Relaxed structures from a DFT study of Al on Zr's site near the interface of amorphous ZrO2 on amorphous Al2O3

They can include metastable forms and reference structures, such as a clean host or a free molecule. Learned potentials proposed many of the starting structures, and made any amorphous part.

A periodic cell (Al53O158Zr39, net moment 1 μB), relaxed in r2SCAN:
250
Lattice="11 0 0 0 11 0 0 0 23.5601" pbc="T T T"
Al 7.733 5.639 0.004
O 0.697 4.463 0.108
Zr 0.028 6.506 0.148
Al 3.296 7.09 0.062
Zr 4.609 2.255 0.445
Zr 1.099 9.425 0.351
O 2.311 0.112 0.536
O 9.596 3.063 0.496
O 3.731 5.364 0.528
O 7.072 7.177 0.565
Zr 8.103 1.781 0.807
Zr 4.454 9.959 0.985
O 10.076 8.206 1.055
Zr 8.053 8.836 1.064
O 1.64 7.516 1.274
O 4.372 7.732 1.397
O 8.547 10.903 1.405
O 0.824 1.874 1.634
O 7.46 4.915 1.634
O 6.281 9.737 1.718
Zr 5.377 5.755 1.876
O 4.346 1.058 1.996
O 5.008 3.663 2.013
Zr 10.971 3.733 2.142
O 10.275 5.781 2.105
O 0.761 9.759 2.35
O 6.978 1.64 2.6
Zr 2.066 0.542 2.741
O 3.338 9.841 2.66
O 1.635 4.209 2.999
Zr 10.728 7.92 3.038
O 8.472 8.887 3.123
Zr 3.02 7.89 3.22
Zr 7.348 10.748 3.318
O 3.965 6.109 3.373
O 6.628 6.601 3.424
Zr 8.297 5.242 3.482
Zr 5.148 2.399 3.635
O 9.471 3.463 3.571
O 1.36 6.885 3.857
O 3.284 1.546 4.122
O 8.949 0.498 4.344
O 6.948 3.853 4.31
O 0.955 0.646 4.428
O 9.466 6.873 4.358
Zr 2.569 4.987 4.536
O 6.166 9.613 4.533
O 4.354 3.936 4.713
Zr 7.511 7.897 4.875
O 0.091 8.843 4.888
O 6.365 1.467 5.142
Zr 8.313 2.346 5.055
O 3.488 8.457 5.097
Zr 10.456 10.659 5.541
O 1.764 3.388 5.603
O 7.652 5.891 5.657
O 8.766 9.215 5.826
Zr 2.297 1.387 5.943
Zr 5.785 4.906 5.942
Zr 10.907 7.079 6.107
O 10.296 5.044 6.245
O 1.646 5.93 6.214
Zr 4.774 9.453 6.194
O 10.174 1.757 6.255
O 4.125 0.443 6.404
O 4.218 6.048 6.496
O 6.478 8.287 6.64
O 8 3.235 6.831
O 1.302 10.793 6.758
O 5.092 3.351 7.172
O 7.783 0.748 7.254
Zr 0.838 4.088 7.282
Zr 5.787 1.438 7.419
O 1.114 8.112 7.474
Zr 8.655 5.065 7.569
Zr 7.81 9.671 7.559
Zr 2.875 6.948 7.738
O 9.932 10.436 7.661
O 6.605 5.364 7.849
O 9.595 7.014 7.758
O 1.814 2.31 7.863
O 3.765 8.796 7.996
O 5.862 10.377 8.007
Zr 9.48 1.632 8.098
O 10.128 3.566 8.409
Zr 0.767 9.907 8.482
O 1.652 5.436 8.607
Zr 5.393 4.313 9.031
O 4.201 1.096 9.094
O 6.428 2.44 9.233
O 8.234 8.83 9.292
O 0.078 0.964 9.444
O 4.302 6.105 9.485
O 3.554 3.601 9.585
O 8.612 5.348 9.645
Zr 4.35 10.109 9.595
Zr 2.239 1.841 9.823
O 2.207 10.522 9.819
O 8.633 0.268 9.913
Zr 9.504 7.323 9.89
O 0.062 8.677 10.057
O 5.796 8.595 10.223
O 2.385 7.385 10.314
Zr 2.516 5.21 10.447
O 1.361 3.622 10.703
O 5.808 10.982 10.89
Zr 5.46 1.942 11.008
Al 9.348 4.508 11.034
O 5.655 4.105 11.094
Zr 7.425 9.724 11.05
O 10.458 5.945 11.239
Zr 4.529 7.385 11.155
Zr 10.188 0.759 11.369
O 3.55 1.697 11.513
O 10.014 2.914 11.513
O 3.637 9.196 11.499
O 8.482 7.906 11.57
Zr 1.559 8.9 11.598
O 1.108 1.423 11.884
O 8.198 0.513 11.994
Al 0.71 3.208 12.277
O 8.165 4.619 12.313
O 3.304 5.902 12.256
O 6.16 6.635 12.275
O 10.878 10.064 12.295
Al 6.434 4.885 12.401
O 6.361 2.204 12.89
Al 2.611 1.286 12.971
Al 10.718 6.286 12.964
O 1.129 7.403 13.016
Al 7.574 7.472 13.094
O 7.05 9.228 13.098
O 0.371 4.674 13.305
O 2.049 10.479 13.415
Al 8.055 1.53 13.491
O 2.068 2.952 13.539
O 9.887 0.971 13.704
O 9.07 6.471 13.788
Al 2.777 6.588 13.838
O 4.141 0.725 13.86
Al 0.28 10.736 14.033
O 3.541 8.216 14.123
O 6.552 4.664 14.152
Al 8.346 4.687 14.204
Al 5.554 1.603 14.363
O 8.686 2.953 14.401
Al 3.546 10.054 14.419
O 7.009 0.581 14.683
O 4.34 5.915 14.725
Al 6.849 9.793 14.769
Al 1.436 4.057 14.854
O 6.752 7.403 14.878
O 0.817 1.195 15.136
Al 10.209 2.179 15.117
O 1.881 5.811 15.222
Al 4.916 7.605 15.18
Al 5.321 4.644 15.378
O 5.178 9.567 15.378
O 10.733 9.688 15.353
O 5.163 2.843 15.591
O 10.81 3.817 15.639
O 8.172 9.239 15.817
O 8.401 5.253 16.001
O 3.02 10.766 15.971
Al 8.179 7.364 16.055
Al 2.172 1.322 16.244
O 2.372 3.184 16.166
O 9.523 1.239 16.438
O 9.954 7.126 16.398
Al 9.27 10.444 16.546
Al 0.034 8.505 16.648
Al 10.2 5.222 16.654
O 4.32 7.451 16.842
Al 2.191 6.248 16.97
O 5.812 4.932 17.096
Al 4.328 10.295 17.172
Al 5.457 2.412 17.344
O 1.603 7.94 17.294
O 5.251 0.743 17.472
O 7.198 2.879 17.541
Al 7.594 4.699 17.529
O 0.671 5.538 17.572
Al 8.455 1.678 17.744
O 7.347 7.169 17.666
O 10.338 9.738 17.79
O 7.998 10.993 17.83
O 2.458 1.541 17.947
Al 2.498 3.386 17.956
O 3.156 5.196 18.038
Al 5.607 7.638 17.998
O 9.535 4.394 18.136
O 5.534 9.361 18.197
O 2.963 10.061 18.4
O 4.356 3.181 18.598
Al 4.851 5.001 18.65
Al 2.113 8.643 18.854
Al 6.872 10.239 18.906
O 1.129 3.543 19.131
Al 0.108 5.045 19.237
O 9.092 2.062 19.313
O 7.568 5.128 19.274
Al 2.657 0.491 19.449
O 5.28 6.601 19.363
Al 10.663 10.373 19.414
Al 7.986 6.963 19.459
O 0.826 0.621 19.734
O 9.712 6.843 19.673
O 7.644 8.845 19.7
Al 8.769 3.842 19.78
O 0.651 8.971 19.813
O 1.096 6.225 20.182
O 3.015 7.904 20.155
O 6.665 0.417 20.282
Al 0.961 2.293 20.377
O 2.711 1.982 20.478
O 5.304 4.438 20.458
Al 3.939 3.2 20.572
Al 10.989 7.547 20.601
O 9.418 10.778 20.569
Al 8.23 1.272 20.711
O 10.22 4.225 20.74
O 3.718 10.62 20.765
Al 2.668 6.294 21.001
O 7.798 3.033 21.056
Al 5.701 6.075 21.182
O 7.238 6.959 21.179
O 2.939 4.507 21.329
Al 5.239 0.288 21.447
Al 7.215 8.691 21.406
Al 3.935 8.862 21.369
O 5.033 2.217 21.584
O 5.628 9.353 21.717
Al 6.338 3.456 21.843
O 4.297 6.934 21.929
O 0.4 2.371 22.079
O 0.056 8.053 22.305
Al 9.482 10.61 22.322
O 8.417 0.991 22.484
Al 10.315 3.82 22.536
O 6.361 5.06 22.607
O 8.376 9.259 22.602
O 1.933 6.326 22.659
O 9.383 5.469 22.947
O 3.087 8.889 23.031
Al 2.462 4.512 23.104
O 0.021 10.926 23.07
O 5.095 0.363 23.226
O 2.727 2.74 23.425
Al 1.242 1.49 23.463
O 6.554 2.698 23.502

A periodic cell (Al53O158Zr39, charge +2, net moment 1 μB), relaxed in r2SCAN:
250
Lattice="11 0 0 0 11 0 0 0 23.5601" pbc="T T T"
O 0.721 4.452 0.061
Zr 0.038 6.476 0.143
Zr 1.148 9.418 0.244
Zr 4.615 2.187 0.421
O 2.367 0.089 0.473
O 9.612 3.036 0.478
O 3.874 5.312 0.493
O 6.931 7.119 0.505
Zr 8.101 1.76 0.773
O 9.852 8.046 0.988
Zr 7.941 8.781 1.008
Zr 4.41 9.947 1.023
O 8.464 10.854 1.338
O 1.358 7.596 1.409
O 4.319 7.682 1.458
O 0.838 1.833 1.57
O 7.493 4.895 1.552
O 6.21 9.675 1.773
Zr 5.468 5.707 1.878
O 4.344 0.979 1.998
O 5.013 3.609 2.05
Zr 0.014 3.691 2.068
O 10.252 5.667 2.06
O 0.597 9.918 2.16
O 7 1.611 2.61
Zr 2.041 0.539 2.698
O 3.224 9.759 2.722
O 1.74 4.167 2.858
Zr 10.722 8.088 2.856
O 8.5 8.91 3.075
Zr 8.429 5.3 3.338
O 6.78 6.632 3.343
Zr 3.098 7.808 3.317
Zr 7.379 10.691 3.288
O 4.058 6.026 3.413
O 9.569 3.482 3.544
Zr 5.196 2.339 3.606
O 1.355 6.896 3.874
O 3.288 1.605 4.087
O 8.98 0.51 4.243
O 7.043 3.882 4.191
O 9.582 6.921 4.275
O 0.987 0.676 4.39
Zr 2.724 4.742 4.427
O 6.173 9.581 4.54
O 0.193 8.98 4.704
Zr 8.415 2.38 4.916
O 4.51 3.848 4.869
Zr 7.61 7.874 4.874
O 6.421 1.517 5.181
O 3.581 8.163 5.282
Zr 10.445 10.69 5.49
O 1.699 3.338 5.558
O 7.744 5.928 5.679
Zr 0.343 7.137 5.702
O 8.79 9.281 5.772
Zr 2.329 1.368 5.908
Zr 6.155 4.615 6.011
O 10.158 1.79 6.106
O 1.996 5.854 6.068
Zr 4.89 9.379 6.216
O 4.19 0.369 6.338
O 10.496 5.465 6.459
O 8.027 3.425 6.634
O 6.553 8.228 6.651
O 1.343 10.806 6.7
O 4.526 5.724 7.011
O 7.877 0.677 7.334
Zr 5.871 1.286 7.265
Zr 0.968 4.178 7.271
O 5.312 3.228 7.387
O 1.135 8.04 7.359
Zr 8.804 5.243 7.638
Zr 3.054 6.928 7.62
O 10.037 10.415 7.58
Zr 7.978 9.466 7.662
O 1.867 2.355 7.868
Zr 9.569 1.659 7.991
O 6.834 5.258 8.011
O 8.987 7.484 8.04
O 3.76 8.805 8.022
O 5.93 10.289 7.991
O 10.231 3.614 8.209
Zr 0.829 9.832 8.404
O 1.82 5.51 8.578
Zr 5.19 4.69 8.907
O 4.353 1.226 9.07
O 6.779 2.125 9.242
O 10.83 0.94 9.489
O 8.036 2.424 9.507
O 4.184 6.311 9.623
Zr 4.363 10.201 9.57
O 2.239 10.732 9.586
O 8.93 5.44 9.651
O 8.492 9.575 9.657
Zr 2.267 1.895 9.816
O 3.651 3.607 9.807
Zr 9.482 7.523 10.036
O 0.156 8.752 10.076
O 5.72 8.655 10.314
Zr 2.441 5.298 10.558
O 1.325 3.655 10.675
O 2.291 7.396 10.697
O 5.911 4.177 10.831
O 5.779 0.142 10.859
Zr 5.315 2.12 10.97
Al 9.442 4.602 11.112
Zr 7.251 9.785 11.233
Zr 10.183 0.79 11.419
O 10.506 6.11 11.351
Zr 4.398 7.546 11.379
O 3.543 9.41 11.436
O 3.5 1.635 11.533
O 10.041 2.973 11.585
O 8.306 7.898 11.586
O 8.188 0.606 11.828
Zr 1.492 8.939 11.767
O 1.086 1.418 11.882
Al 0.718 3.234 12.289
O 8.19 4.725 12.315
Al 6.448 4.918 12.311
O 3.316 5.79 12.336
O 6.072 6.655 12.306
O 10.793 10.063 12.353
O 6.253 2.256 12.821
Al 2.56 1.266 13.006
Al 10.723 6.342 13.094
O 1.128 7.458 13.219
Al 7.502 7.451 13.16
O 6.976 9.221 13.199
O 0.403 4.714 13.313
Al 8.017 1.536 13.402
O 1.995 10.453 13.444
O 2.051 2.946 13.536
O 9.832 0.969 13.702
O 4.085 0.727 13.889
Al 2.766 6.543 13.891
O 9.041 6.529 13.851
O 3.649 8.194 13.922
O 6.502 4.666 14.076
Al 0.213 10.738 14.083
Al 8.295 4.692 14.201
Al 5.503 1.638 14.329
O 8.629 2.954 14.345
Al 3.532 10.05 14.42
O 6.96 0.616 14.604
O 4.303 5.923 14.774
Al 6.808 9.854 14.841
Al 1.415 4.032 14.874
O 6.722 7.345 14.905
O 0.782 1.191 15.119
Al 10.146 2.181 15.095
Al 4.92 7.597 15.171
O 1.857 5.778 15.264
Al 5.318 4.651 15.357
O 5.134 9.56 15.38
O 10.683 9.675 15.382
O 5.141 2.863 15.564
O 10.767 3.808 15.617
O 8.13 9.233 15.83
O 8.363 5.228 15.989
Al 8.171 7.337 16.041
O 2.948 10.692 15.975
O 2.334 3.14 16.169
Al 2.13 1.274 16.253
O 9.484 1.228 16.415
O 9.936 7.102 16.407
Al 9.248 10.429 16.558
Al 10.162 5.194 16.66
Al 0.004 8.485 16.67
O 4.305 7.504 16.828
Al 2.13 6.215 17
O 5.791 4.934 17.081
Al 4.295 10.247 17.168
Al 5.421 2.388 17.311
O 1.577 7.917 17.307
O 5.197 0.721 17.373
O 7.156 2.862 17.545
Al 7.564 4.683 17.531
O 0.616 5.522 17.603
Al 8.428 1.674 17.73
O 7.348 7.141 17.659
O 10.306 9.717 17.806
O 7.965 10.99 17.811
O 2.409 1.501 17.952
Al 2.47 3.348 17.955
O 3.119 5.18 18.043
Al 5.606 7.623 17.982
O 9.476 4.352 18.113
O 5.531 9.349 18.207
O 2.958 10.032 18.421
O 4.314 3.149 18.56
Al 4.814 4.971 18.619
Al 2.101 8.619 18.861
Al 6.881 10.207 18.901
O 1.105 3.532 19.129
O 9.095 2.023 19.294
Al 0.073 5.038 19.268
O 7.549 5.113 19.287
O 5.266 6.57 19.333
Al 8.013 6.937 19.43
Al 10.647 10.347 19.421
Al 2.634 0.467 19.456
O 9.74 6.784 19.657
O 7.684 8.818 19.664
O 0.81 0.588 19.751
Al 8.741 3.8 19.759
O 0.636 8.941 19.816
O 2.992 7.874 20.173
O 6.656 0.391 20.266
O 1.076 6.174 20.272
Al 0.933 2.272 20.355
O 5.28 4.385 20.409
O 2.688 1.965 20.474
Al 3.914 3.177 20.569
Al 10.984 7.524 20.612
O 9.397 10.741 20.569
Al 8.229 1.234 20.686
O 10.186 4.182 20.722
O 3.696 10.605 20.784
O 7.77 2.977 21.02
Al 2.668 6.271 21.025
Al 5.753 6.021 21.091
O 7.269 6.942 21.155
Al 3.953 8.852 21.33
Al 5.241 0.251 21.438
O 2.943 4.497 21.354
Al 7.225 8.673 21.356
O 5.002 2.18 21.599
O 5.641 9.334 21.651
Al 6.322 3.406 21.809
O 4.372 6.904 21.877
O 0.403 2.358 22.062
O 0.097 8.049 22.317
Al 9.472 10.585 22.322
O 8.423 0.981 22.469
Al 10.317 3.801 22.506
O 6.395 5.013 22.513
O 8.348 9.239 22.584
O 2.034 6.357 22.759
O 9.395 5.456 22.909
O 3.168 8.834 23.044
O 0.047 10.905 23.005
Al 2.509 4.5 23.125
O 5.126 0.298 23.234
Al 1.264 1.462 23.403
O 2.748 2.724 23.432
O 6.54 2.678 23.499
Al 7.728 5.64 23.465
Al 3.545 7.03 23.515

A periodic cell (Al53O158Zr39, charge +3), relaxed in r2SCAN:
250
Lattice="11 0 0 0 11 0 0 0 23.5601" pbc="T T T"
O 0.728 4.446 0.059
Zr 0.041 6.47 0.151
Zr 1.154 9.415 0.244
Zr 4.616 2.175 0.429
O 2.373 0.084 0.479
O 9.618 3.028 0.48
O 3.885 5.308 0.494
O 6.934 7.114 0.493
Zr 8.106 1.753 0.78
O 9.848 8.033 0.992
Zr 7.943 8.774 1.012
Zr 4.412 9.943 1.04
O 8.47 10.848 1.334
O 1.355 7.598 1.403
O 4.319 7.677 1.472
O 0.845 1.829 1.572
O 7.494 4.888 1.553
O 6.215 9.673 1.776
Zr 5.473 5.697 1.888
O 4.351 0.966 2.005
O 5.011 3.599 2.057
Zr 0.019 3.684 2.072
O 10.253 5.654 2.055
O 0.595 9.921 2.156
O 7.002 1.604 2.607
Zr 2.038 0.534 2.705
O 3.222 9.751 2.741
O 1.748 4.17 2.85
Zr 10.729 8.101 2.855
O 8.503 8.911 3.077
Zr 8.438 5.298 3.338
O 6.788 6.631 3.34
Zr 3.112 7.801 3.341
Zr 7.383 10.688 3.294
O 4.07 6.015 3.429
O 9.575 3.48 3.548
Zr 5.202 2.326 3.611
O 1.357 6.91 3.866
O 3.285 1.61 4.084
O 8.987 0.51 4.24
O 7.047 3.88 4.189
O 9.588 6.921 4.27
O 0.987 0.676 4.396
Zr 2.73 4.72 4.425
O 6.168 9.571 4.536
O 0.191 8.984 4.708
Zr 8.423 2.377 4.918
O 4.517 3.83 4.883
Zr 7.614 7.873 4.873
O 6.432 1.505 5.178
O 3.583 8.133 5.32
Zr 10.444 10.694 5.498
O 1.691 3.33 5.554
O 7.754 5.929 5.675
Zr 0.338 7.133 5.692
O 8.788 9.284 5.773
Zr 2.334 1.365 5.911
Zr 6.169 4.619 6.004
O 10.15 1.79 6.117
O 1.992 5.843 6.053
Zr 4.898 9.378 6.219
O 4.195 0.366 6.33
O 10.494 5.465 6.462
O 8.021 3.426 6.634
O 6.556 8.225 6.652
O 1.348 10.805 6.705
O 4.532 5.714 7.004
O 7.875 0.667 7.333
Zr 5.879 1.276 7.263
Zr 0.968 4.177 7.265
O 5.309 3.228 7.381
O 1.135 8.031 7.352
Zr 8.807 5.239 7.642
Zr 3.06 6.932 7.583
O 10.039 10.413 7.591
Zr 7.982 9.461 7.664
O 1.875 2.36 7.868
Zr 9.555 1.664 8.007
O 6.836 5.26 8.007
O 8.988 7.488 8.046
O 3.752 8.806 8.028
O 5.926 10.284 7.989
O 10.231 3.619 8.214
Zr 0.832 9.818 8.395
O 1.84 5.508 8.567
Zr 5.196 4.695 8.902
O 4.332 1.22 9.061
O 6.741 2.143 9.215
O 10.841 0.96 9.493
O 8.017 2.42 9.488
O 4.19 6.314 9.622
Zr 4.354 10.201 9.565
O 2.228 10.72 9.599
O 8.921 5.448 9.656
O 8.497 9.58 9.664
Zr 2.254 1.882 9.81
O 3.666 3.596 9.819
Zr 9.478 7.527 10.04
O 0.163 8.741 10.077
O 5.722 8.663 10.313
Zr 2.448 5.289 10.542
O 1.327 3.657 10.678
O 2.287 7.382 10.724
O 5.783 0.156 10.841
O 5.91 4.191 10.83
Zr 5.3 2.139 10.944
Al 9.43 4.605 11.111
Zr 7.248 9.791 11.229
Zr 10.174 0.801 11.411
O 10.496 6.108 11.359
Zr 4.402 7.542 11.367
O 3.542 9.405 11.433
O 3.494 1.62 11.529
O 10.033 2.981 11.588
O 8.301 7.906 11.593
O 8.179 0.615 11.829
Zr 1.488 8.948 11.76
O 1.072 1.426 11.894
Al 0.711 3.241 12.289
O 8.184 4.735 12.322
Al 6.442 4.921 12.311
O 3.309 5.796 12.346
O 6.064 6.66 12.314
O 10.785 10.071 12.345
O 6.241 2.27 12.811
Al 2.552 1.272 13.002
Al 10.711 6.351 13.098
O 1.117 7.464 13.228
Al 7.492 7.462 13.159
O 6.956 9.23 13.199
O 0.385 4.715 13.332
Al 8.003 1.549 13.397
O 1.986 10.456 13.44
O 2.052 2.957 13.536
O 9.815 0.97 13.705
O 4.067 0.736 13.902
O 9.03 6.542 13.865
Al 2.74 6.564 13.887
O 3.636 8.204 13.938
O 6.494 4.672 14.081
Al 0.203 10.741 14.069
Al 8.289 4.702 14.197
Al 5.489 1.651 14.313
O 8.624 2.964 14.349
Al 3.517 10.053 14.418
O 6.946 0.632 14.605
O 4.292 5.932 14.776
Al 6.802 9.87 14.837
Al 1.412 4.037 14.871
O 6.714 7.346 14.906
O 0.775 1.199 15.11
Al 10.135 2.18 15.093
Al 4.92 7.612 15.161
O 1.855 5.781 15.269
Al 5.308 4.653 15.354
O 5.129 9.571 15.39
O 10.683 9.684 15.381
O 5.124 2.868 15.561
O 10.763 3.812 15.627
O 8.129 9.236 15.815
O 8.365 5.229 15.989
Al 8.175 7.343 16.024
O 2.932 10.684 15.98
Al 2.124 1.273 16.241
O 2.321 3.139 16.174
O 9.483 1.228 16.418
O 9.941 7.106 16.406
Al 9.247 10.428 16.547
Al 10.158 5.21 16.656
Al 0.007 8.493 16.668
O 4.314 7.498 16.823
Al 2.121 6.219 17
O 5.784 4.934 17.078
Al 4.293 10.236 17.157
Al 5.411 2.399 17.304
O 1.578 7.919 17.31
O 5.155 0.734 17.382
O 7.149 2.857 17.533
Al 7.551 4.669 17.508
O 0.61 5.526 17.611
Al 8.417 1.664 17.724
O 7.36 7.144 17.653
O 10.297 9.719 17.805
O 7.942 10.985 17.791
O 2.418 1.498 17.948
Al 2.473 3.357 17.955
O 3.114 5.188 18.038
Al 5.622 7.622 17.977
O 9.471 4.349 18.115
O 5.538 9.35 18.198
O 2.964 10.027 18.423
O 4.308 3.157 18.556
Al 4.808 4.977 18.618
Al 2.102 8.615 18.868
Al 6.891 10.196 18.907
O 1.103 3.535 19.123
O 9.091 2.012 19.284
Al 0.074 5.055 19.286
O 7.575 5.106 19.263
O 5.281 6.57 19.327
Al 8.03 6.948 19.42
Al 10.647 10.347 19.419
Al 2.643 0.464 19.461
O 0.814 0.595 19.729
O 9.757 6.763 19.653
O 7.709 8.816 19.663
Al 8.752 3.777 19.763
O 0.635 8.942 19.816
O 3.001 7.874 20.174
O 6.661 0.389 20.259
O 1.087 6.178 20.278
Al 0.93 2.275 20.357
O 5.299 4.388 20.395
O 2.689 1.974 20.46
Al 3.927 3.177 20.568
Al 10.99 7.525 20.621
O 9.405 10.743 20.572
Al 8.231 1.227 20.689
O 10.197 4.168 20.719
O 3.693 10.609 20.783
O 7.774 2.972 21.016
Al 2.677 6.274 21.036
Al 5.756 6.02 21.101
O 7.278 6.933 21.133
Al 3.959 8.848 21.338
Al 5.249 0.247 21.438
O 2.961 4.498 21.351
Al 7.234 8.663 21.357
O 5.01 2.176 21.591
O 5.649 9.332 21.622
Al 6.332 3.396 21.822
O 4.379 6.904 21.88
O 0.409 2.352 22.062
O 0.1 8.046 22.32
Al 9.473 10.583 22.331
O 8.421 0.977 22.469
Al 10.323 3.796 22.515
O 6.406 5.008 22.509
O 8.352 9.233 22.583
O 2.042 6.352 22.764
O 9.4 5.447 22.903
O 3.18 8.831 23.047
O 0.054 10.903 23.001
Al 2.518 4.496 23.129
O 5.12 0.286 23.23
Al 1.268 1.456 23.407
O 2.756 2.717 23.425
O 6.539 2.67 23.502
Al 7.736 5.631 23.473
Al 3.55 7.027 23.527
